At the GGA-PBE level, IrCo2 (space group C2/c) shows an electronic density of states near the Fermi level (within about 0.2 eV) of 1.296 states/eV per atom, a spin polarisation of the electronic states near the Fermi level of -1.03 % and a largest local magnetic moment (spin contribution) of 1.603 Bohr magnetons.
According to GGA-PBE, a (0001) slab of IrRu (~9 Å slab cut parallel to the {0001} planes of the hexagonal parent structure) has an electronic density of states near the Fermi level (within about 0.2 eV) of 0.914 states/eV per atom.
According to GGA-PBEsol, the (11-20) surface of InGaPAs (space group P3m1) (8.1 Å film) has a CBM depth below vacuum of 3.8 eV.
At the GGA-PBE level, a (11-20) film of AgAl (about 9 Å thick, with In for the outermost Al) shows a nearest-neighbor distance averaged over all atoms of 2.770 Å, a height difference Δz between the highest and lowest atoms of 8.269 Å and a distance from a substituted site to the nearest host atom in the film of 2.905 Å.
According to HSEsol, a neutral Cl vacancy in a sheet of TiAsCl (36-atom cell) (remark: doubtful) has a total magnetization of the cell of 1 Bohr magnetons.
According to GGA-PBE, the orthorhombic SnSi2Ge3 (100) surface (space group Pmn2_1, #31) (d_slab = 6.2 Å, hydrogen termination) has a surface energy referenced to the bulk and molecular H2 of 0.250 J m-2.
At the PET-OMat-S+D3(BJ) (machine-learned potential) level, monoclinic Bi2Sb4Se2Te7 (space group C2/m, #12) shows a bulk modulus K of 36 GPa.
According to GGA-PBEsol, LuNbO4 (space group P2/c) has a volume per atom of 12 Å³/atom.
According to WC, an atomically thin sheet of MoWTe2Se2 has a WF of 4.7 eV.
At the MACE-MPA-0 (machine-learned potential) level, a neutral zinc monovacancy in cubic ZnReTaSc (space group F-43m, #216) (32-atom host supercell, chemical potentials taken from the elemental phases) shows a formation energy of 1.5 eV.
At the GGA-PBEsol level, a neutral Ti vacancy (site 2 of 3) in Ti3VSi2C2 (space group P3m1) (32-atom cell) shows an electronic density of states near the Fermi level (within about 0.4 eV) of 0.440 states/eV per atom.
According to GGA-PBEsol, germanium substituting for indium (4-fold site) in orthorhombic In2Ca2O5 (space group Ima2, #46) (1 out of 8) (remark: doubtful: it includes the strain energy of another functional's geometry) has a substitutional energy of 0.2 eV.
According to GGA-PBEsol, rhombohedral AlSc3O6 (space group R3, #146) has a G_Hill of 92.23 GPa, a Hill-averaged Young's modulus of 238.8 GPa, a highest Gamma-point phonon wavenumber of the calculated cell of 660.5 cm^-1, an energy relative to the composition-weighted average of Sc2O3 and Al2O3 in their R-3c forms of 34.57 meV/atom, a Poisson's ratio (Voigt–Reuss–Hill average) of 0.294 and a longitudinal sound speed in the polycrystalline material of 8.890 km/s.
According to LDA, antimony substituting for tin in monoclinic Sn2GeSiO8 (space group C2/m, #12) (1 out of 6) (remark: doubtful) has a substitutional energy of 1.9 eV.
At the LDA level, the orthorhombic NiCoGe2 (010) surface (space group Pmc2_1, #26) (5.9 Å thick film) (remark: doubtful: it includes the strain energy of another functional's geometry) shows a surface formation energy of 2.3 J m-2.
According to LDA, MoRu4 (space group P-6m2) has an electronic density of states near the Fermi level (within about 0.4 eV) of 0.909 states/eV per atom.
At the GGA-PBEsol level, the (010) surface of PtNiGe2 (space group P21/c) (11.9 Å film) shows an electronic density of states near the Fermi level (within about 0.2 eV) of 0.354 states/eV per atom.
According to PBE+D3(BJ), a neutral sulfur monovacancy in trigonal Sn3SSe5 (space group P3m1, #156) (36-atom host supercell, chemical potentials taken from the elemental phases) has a formation energy of 1.6 eV.
According to GGA-PBEsol, RbYCdN2 (space group Pmm2) has a cell parameter a of 4.163 Å, a unit-cell edge length b of 4.165 Å and a c of 6.605 Å.
At the GGA-PBE level, the monoclinic Pb6S3SeTe2 (110) surface (space group P2/m, #10) (11.5 Å thick film) shows a surface formation energy of 0.3 J m-2.
According to r²SCAN, phosphorus substituting for silicon in cubic Si4C3Ge (space group P-43m, #215) (1 out of 32) (remark: doubtful) has a substitutional energy of 0.4 eV.
According to PBE+D3(BJ), a neutral selenium monovacancy in hexagonal WTaS2Se2 (space group P-6m2, #187) (24-atom host supercell, chemical potentials taken from the elemental phases) has a formation energy of 3.3 eV.
According to PET-OMat-S (machine-learned potential), the orthorhombic W2Ta (001) surface (space group Fmmm, #69) (13.5 Å thick film) has a surface formation energy of 3.2 J m-2.
At the PBE+D3(BJ) level, germanium substituting for boron in monoclinic Na3BN2 (space group P2_1/c, #14) (1 out of 4) (remark: doubtful: it includes the strain energy of another functional's geometry) shows a substitutional energy of 3.9 eV.